DFT results

We ran MS-B86bl on the (0 0 1) face of CuSbS2 in C2/c, #15 (film 8.0 angstroms in thickness) and found that its ionization energy is 4.43 eV. Experiment gives CuSbS2 (phase not stated) an ionisation energy of 4.98 eV (surface cleaned in vacuo, thermally treated, XPS).
When a two-dimensional (2D) nanosheet of Ge3As2P in C2/m, #12 (layer count 1) is calculated with r²SCAN+D3(BJ), the ionization energy is 5.66 eV.